Q: What does DFT (PBEsol) give for randomly placed Si atoms on Hf sites in HfN (hafnium nitride) (space group Fm-3m) (12.0 defects per 100 lattice sites, i.e. 24% of the Hf sublattice) (remark: the lattice partly rebuilt itself on relaxing; not fully relaxed)?
A: The closest Si···Si contact is 2.29 Å, the minimum Si–Hf nearest-neighbor distance is 2.58 Å, the minimum Si–N nearest-neighbor distance is 1.67 Å, the closest Hf···Hf contact is 2.88 Å, the minimum Hf–N nearest-neighbor distance is 2.00 Å and the closest N···N contact is 2.43 Å.

Q: What does ωB97X-D3(BJ) give for gaseous SeF4⁺ (doublet, cation of: selenium tetrafluoride)?
A: The net atomic charge of selenium in the Hirshfeld scheme is 0.98 e, the lowest Hirshfeld (stockholder) charge at any one fluorine centre is 0.00 e, the max. Hirshfeld charge on one F atom is 0.01 e, the Hirshfeld spin density on Se is 0.36, the lowest integrated spin density on a single F atom (Hirshfeld partitioning) is 0.03 and the maximum Hirshfeld spin population ρ_s(F) is 0.29.

Q: What does r2SCAN meta-GGA give for a Zn atom (bonded to 5 O; to 4 O without the defect; 3.52 Å from the defect) at an O vacancy (charge +2; the missing O was bonded to 1 In, 1 Ga and 1 Zn; nearest metals Zn at 1.7 Å, In at 2.1 Å, Ga at 2.9 Å, Zn at 3.2 Å and Zn at 3.5 Å) in non-crystalline InGaZnO4 formed by cooling at 270 kelvin per picosecond (remark: such values missed their lab check; a learned potential made the glass; includes a lasting rearrangement of the glass)?
A: The C_Q (e²qQ/h) of ⁶⁷Zn is 21.4 MHz and the electric-field-gradient (EFG) asymmetry η is 0.43.

Q: What does HISS give for H interstitial close to the Si(001)/Si4O5N2 interface (0.9 Å into the Si from interface 2, bonded to 1 N at charge +1, bonded to 1 Si at charge -1, Fermi level at the VBM of Si, against H2 molecules) (remark: one site in one model; its depth differs with its charge; not checked against measurements)?
A: The E^f (q = -1) is 2.42 eV.